Computed values

We ran r2SCAN-D4//PBE0-D3(BJ) on the gas-phase reaction MoOCl2 → MoCl2 + O (remark: not checked against measurements) and found that its enthalpy of reaction at 298 K is 658.9 kJ mol⁻¹.
When the reaction [C4H12NSi]* + Ru(tmm)(CO)3 → [C4H12NSi]Ru(tmm)(CO)2* + CO (Ru(tmm)(CO)3 = tricarbonyl(trimethylenemethane)ruthenium) at a full inhibitor layer of bis(dimethylamino)dimethylsilane (bound by SiMe2(NMe2)2 + H* → SiC4H12N* + C2H7N; 1.8 per nm²), less one molecule per cell, on amorphous Al₂O₃ surface bearing 7.2 OH groups per nm² (A = 1.11 nm², P = 10 Pa) is calculated with transition-state theory on HSE06-D3(BJ)//r2SCAN+rVV10 (remark: not checked against measurements; an unconfirmed saddle; one patch of a glass that a learned potential made; the slab has a lower form; with estimated vibrations), the log10(k/s⁻¹) from the adsorbed state at 250 °C is -7.4.
We ran r2SCAN+rVV10 on Pca2₁ Hf₀.₅Zr₀.₅O₂ with 3.12% Ca on cation sites, compensated by vacancies on 1.56% of O sites (+3% biaxially strained (001) film, disorder represented by a single Zr₁₆Hf₁₅CaO₆₃ SQS, concerted polarization flip, polar and spacer layers exchanging roles) and found that its cell volume per cation at the saddle point is 35.26 Å³ and its calculated band gap Eg (at the transition state) is 3.95 eV.
When O-deficient, N-doped tetragonal HfO₂ (P42/nmc) with 3.12% N on anion sites and 1.56% compensating vacancies on O sites (variable-cell relaxation to zero stress, Hf₃₂O₆₁N₂ supercell) is calculated with r2SCAN+rVV10 (remark: the tetragonal cell is distorted, and is tetragonal only on average), the volume/cation is 33.02 Å³.
When gaseous TeS2⁻ (doublet, anion of: tellurium disulfide) is calculated with ωB97X-D3(BJ), the Te Hirshfeld charge is 0.06 e, the Hirshfeld (stockholder) charge of each S atom is -0.53 e, the Hirshfeld atomic spin population of tellurium is 0.50 and the Hirshfeld spin density on each sulfur atom is 0.25.
When the splitting of a free TeHF molecule into neutral TeH and F fragments is calculated with PBE0-D3(BJ)//ωB97X-D3(BJ) (remark: not checked against measurements), the energy required to break the bond at T = 0 K is 3.28 eV.
When Rh(acac)3 adsorbed on Rh(111) precovered with 15.9 Si per nm² (1.57 nm² cell, acac: acetylacetonate) is calculated with rev-vdW-DF2, the length of the longest C-C bond within the adsorbed species is 1.51 Å, the intra-adsorbate Rh–O bond length is 2.00 Å and the intra-adsorbate C–O bond length is 1.28 Å.
When AlCl₃ adsorbed on β-Si₃N₄(0001) carrying 6.0 F atoms and 6.0 NH groups per square nanometre (molecular adsorbate, areal density 0.67 nm⁻²) is calculated with RPBE-D3//r2SCAN+rVV10 (remark: not checked against measurements; counts from the monomer, though the vapour can be largely dimers), the adsorption energy (negative if bound) is -0.86 eV.
We ran rev-vdW-DF2 with HSE06 band edges on the Ir_Al defect in CuAu-ordered Ga₀.₅Al₀.₅As in P4̄m2, No. 115 (ordered alloy, chemical potentials referenced to the elemental phases) (remark: a lower state may be missing; not checked against measurements) and found that its formation energy (EF = Eg/2) is 2.78 eV and its favoured charge state with the Fermi energy at the middle of the band gap is 0.00 e.
We ran ωB97M-V//ωB97X-D3(BJ) on the gas-phase ion-pair formation e⁻ + GeMeCl → GeMe⁺ + Cl⁻ + e⁻ (remark: not checked against measurements) and found that its thermodynamic energy threshold E_thr at 0 K is 7.48 eV.
We ran r2SCAN+rVV10 on the reaction [C2H5S]* + MoCl5 → Cl* + [C2H5S]MoCl4 at a full inhibitor layer of ethanethiol (bound by EtSH → C2H5S* + ½ H2; 6.1 per nm²) on bare tungsten(110) (simulation cell cross-section 1.48 nm²) and found that its Mo–S distance between the reacting atoms in the transition state is 2.62 Å, its Mo–Cl distance between the reacting atoms in the transition state is 2.97 Å and its Cl–W distance between the reacting atoms in the transition state is 2.44 Å.
When the gas-phase reaction Te(NEt2)2 + NH3 → Te(NH2)(NEt2) + HNEt2 is calculated with transition-state theory on PBE0-D3(BJ) (remark: not checked against measurements; the barrier from the reactants' complex may be much higher), the log10 of the rate per molecule in s⁻¹ at a co-reactant partial pressure of 100 Pa and 200 °C is -4.8, the log10 of the rate per molecule in s⁻¹ at a co-reactant partial pressure of 100 Pa and 300 °C is -3.5 and the log10 of the rate per molecule in s⁻¹ at a co-reactant partial pressure of 100 Pa and 400 °C is -2.6.
We ran ωB97M-V/SMD//B3LYP-D4 with no outer waters on the aqueous conversion of [Mn(NH3)4(H2O)2]²⁺ (octahedral, sextet) to [Mn(NH3)4]²⁺ (tetrahedral, sextet) (liquid water as the balancing species) (remark: not checked against measurements) and found that its standard ΔG at 25 °C is 15.1 kJ mol⁻¹.
When the removal of one surface atom as CF4(g) on (0001) surface of 4H-polytype SiC after F displaces 6.1 OH per nm² from an adlayer of one OH on each top Si (0.98 nm^2 surface supercell) is calculated with r2SCAN+rVV10 (remark: not checked against measurements; an upper bound; on the hexagonally stacked one of this polytype's two terraces; the starting surface has a lower form), the minimum removal energy over the sites sampled, any ligands coming from the surface is 16.84 eV.
We ran DFT (r2SCAN) on an In atom (bonded to 6 O; 2.69 Å from the defect) at interstitial H (charge +1; as a hydroxyl; nearest metals In at 2.7 Å, In at 2.8 Å, In at 2.9 Å, In at 2.9 Å and In at 3.0 Å) in amorphous oxide with a metal composition of In:Ga:Zn = 2:3:1 (remark: not checked against measurements; a learned potential made the glass; without the cell's charged background, about 0.2 eV higher per unit of positive charge; with the core hole its sign may differ) and found that its initial-state chemical shift of the In 1s binding energy from its mean in the defect-free film is 0.22 eV and its defect-induced initial-state shift in the In 1s binding energy of the same atom is 0.33 eV.
When P on Ga's site in wurtzite GaN in P63mc (charge +2, no free-carrier scattering, 1e20 defects/cm³, averaged over directions) is calculated with r2SCAN + T-matrix and Boltzmann transport (remark: this method missed its lab check on dopants that give free carriers; the defect's scattering is probably a little low), the drop in κ_lat at room temperature is 39 % and the defect contribution to the thermal resistivity at room temperature is 2.6 m K/kW.